CoZn₁₃ (space group C2/m) was studied in r2SCAN, where its plasma frequency equals 5.02 eV, its rms Fermi velocity equals 8.56 ×10⁵ m/s, its resistivity times mean free path equals 18.2 ×10⁻¹⁶ Ω m², its lowest plasma frequency equals 4.90 eV, its highest plasma frequency equals 5.12 eV and its resistivity times mean free path along best axis equals 17.0 ×10⁻¹⁶ Ω m².

Dy₂Rh₃Ge₅ (space group Ibam) was studied in r2SCAN, where its plasma frequency equals 2.61 eV, its rms Fermi velocity equals 3.33 ×10⁵ m/s, its resistivity times mean free path equals 26.4 ×10⁻¹⁶ Ω m², its lowest plasma frequency equals 2.35 eV, its highest plasma frequency equals 2.85 eV and its resistivity times mean free path along best axis equals 23.3 ×10⁻¹⁶ Ω m².

Tl₇SbH₁₂ (space group Pm) was studied in r2SCAN, where its plasma frequency equals 2.38 eV, its rms Fermi velocity equals 5.43 ×10⁵ m/s, its resistivity times mean free path equals 51.4 ×10⁻¹⁶ Ω m², its lowest plasma frequency equals 0.05 eV, its highest plasma frequency equals 3.08 eV and its resistivity times mean free path along best axis equals 31.9 ×10⁻¹⁶ Ω m².

La₃Zn₄Ga₂ (space group C2/m) was studied in r2SCAN, where its plasma frequency equals 2.60 eV, its rms Fermi velocity equals 3.21 ×10⁵ m/s, its resistivity times mean free path equals 26.0 ×10⁻¹⁶ Ω m², its lowest plasma frequency equals 2.38 eV, its highest plasma frequency equals 2.96 eV and its resistivity times mean free path along best axis equals 20.7 ×10⁻¹⁶ Ω m².

Within r2SCAN, Ba₂PdGe₂ (space group C2/m) is found to have a plasma frequency of 2.05 eV, a rms Fermi velocity of 3.37 ×10⁵ m/s, a resistivity times mean free path of 42.3 ×10⁻¹⁶ Ω m², a lowest plasma frequency of 0.84 eV, a highest plasma frequency of 2.67 eV and a resistivity times mean free path along best axis of 26.0 ×10⁻¹⁶ Ω m².

Within r2SCAN, Ca₂Ni₄Sb₃As (space group P-4m2) is found to have a plasma frequency of 3.73 eV, a rms Fermi velocity of 4.43 ×10⁵ m/s, a resistivity times mean free path of 17.2 ×10⁻¹⁶ Ω m², a lowest plasma frequency of 2.86 eV, a highest plasma frequency of 4.10 eV and a resistivity times mean free path along best axis of 14.5 ×10⁻¹⁶ Ω m².

Within r2SCAN, Ti₅Nb₅Si₆ (space group Amm2) is found to have a plasma frequency of 2.24 eV, a rms Fermi velocity of 2.07 ×10⁵ m/s, a resistivity times mean free path of 22.6 ×10⁻¹⁶ Ω m², a lowest plasma frequency of 1.54 eV, a highest plasma frequency of 3.01 eV and a resistivity times mean free path along best axis of 13.6 ×10⁻¹⁶ Ω m².

Within r2SCAN, Y2Ga2Al (space group P4/mbm) is found to have a plasma frequency of 3.61 eV, a rms Fermi velocity of 4.64 ×10⁵ m/s, a resistivity times mean free path of 18.5 ×10⁻¹⁶ Ω m², a lowest plasma frequency of 3.48 eV, a highest plasma frequency of 3.67 eV and a resistivity times mean free path along best axis of 18.2 ×10⁻¹⁶ Ω m².

Within r2SCAN, MgRh₂Al (space group P4/mmm) is found to have a plasma frequency of 6.00 eV, a rms Fermi velocity of 8.42 ×10⁵ m/s, a resistivity times mean free path of 11.8 ×10⁻¹⁶ Ω m², a lowest plasma frequency of 5.54 eV, a highest plasma frequency of 6.22 eV and a resistivity times mean free path along best axis of 11.0 ×10⁻¹⁶ Ω m².

Within r2SCAN, MgZr2Pd3 (space group P4/mmm) is found to have a plasma frequency of 5.06 eV, a rms Fermi velocity of 5.14 ×10⁵ m/s, a resistivity times mean free path of 10.6 ×10⁻¹⁶ Ω m², a lowest plasma frequency of 3.97 eV, a highest plasma frequency of 5.52 eV and a resistivity times mean free path along best axis of 8.80 ×10⁻¹⁶ Ω m².

Within r2SCAN, pyrite cobalt disulfide is found to have a plasma frequency of 2.52 eV, a rms Fermi velocity of 3.19 ×10⁵ m/s, a resistivity times mean free path of 30.4 ×10⁻¹⁶ Ω m² and a spin polarisation of current of 100 %.

Ti₇GaN₂ (space group Fm-3m) was studied in r2SCAN, where its plasma frequency equals 2.69 eV, its rms Fermi velocity equals 2.33 ×10⁵ m/s, its resistivity times mean free path equals 17.1 ×10⁻¹⁶ Ω m² and its spin polarisation of current equals -25 %.

Nb2V2W (space group Cmcm) was studied in r2SCAN, where its plasma frequency equals 4.36 eV, its rms Fermi velocity equals 3.40 ×10⁵ m/s, its resistivity times mean free path equals 9.77 ×10⁻¹⁶ Ω m², its lowest plasma frequency equals 2.69 eV, its highest plasma frequency equals 5.75 eV and its resistivity times mean free path along best axis equals 6.06 ×10⁻¹⁶ Ω m².

Within r2SCAN+rVV10, MnIrTe4 (space group P2/m) is found to have a plasma frequency of 2.64 eV, a rms Fermi velocity of 4.32 ×10⁵ m/s, a resistivity times mean free path of 32.9 ×10⁻¹⁶ Ω m², a lowest plasma frequency of 1.98 eV, a highest plasma frequency of 2.97 eV and a resistivity times mean free path along best axis of 25.5 ×10⁻¹⁶ Ω m².

Within r2SCAN+rVV10, OsCl4F2 (space group P-1) is found to have a plasma frequency of 1.44 eV, a rms Fermi velocity of 2.16 ×10⁵ m/s, a resistivity times mean free path of 55.1 ×10⁻¹⁶ Ω m², a lowest plasma frequency of 0.81 eV, a highest plasma frequency of 1.88 eV and a resistivity times mean free path along best axis of 33.6 ×10⁻¹⁶ Ω m².

Within r2SCAN, Ca3Ir2Ge2 (space group Pbcm) is found to have a plasma frequency of 1.94 eV, a rms Fermi velocity of 3.07 ×10⁵ m/s, a resistivity times mean free path of 43.5 ×10⁻¹⁶ Ω m², a lowest plasma frequency of 1.16 eV, a highest plasma frequency of 2.40 eV and a resistivity times mean free path along best axis of 31.4 ×10⁻¹⁶ Ω m².